AgHgPO4 (space group Fdd2, No. 43) by r2SCAN → me* 0.49 m0
RbY(SeO4)2 (space group P-3m1, No. 164) by r2SCAN with spin–orbit coupling → SOC-induced valence-band spin splitting 0.00 meV, k-linear spin-splitting coefficient of the valence band 0.00 eV Å, spin-orbit-induced spin splitting in the conduction band 0.00 meV, conduction-band spin-splitting coefficient α 0.00 eV Å
ScMg2Zr (space group P4/mmm) by r2SCAN → Bader partial charge averaged over Sc sites 0.96 e, Bader partial charge averaged over Zr sites -2.12 e
V4AlC2Sb (space group P-6m2, No. 187) by r2SCAN → worst-axis resistivity scaling figure of merit ρ0 × λ 47.6 ×10⁻¹⁶ Ω m²
Sr3Ti2NbO9 (space group P-3m1, No. 164) by r2SCAN+U → formation energy from the elements -3.38 eV atom⁻¹
LiPbCeBr6 (space group P-31c, No. 163) by r2SCAN+U → formation energy from the elements -1.71 eV atom⁻¹
CuZnSn2As4 (space group I-4, No. 82) by r2SCAN+rVV10 → CIE 1976 lightness 65, CIELAB a* 3, CIELAB b* -1, C*ab 3
C14 Laves phase UNi2 by r2SCAN → U-6d N(EF) per eV per U atom 0.38, U-5f N(EF) per eV per U atom 1.51, Ni-3d N(EF) per eV per Ni atom 0.41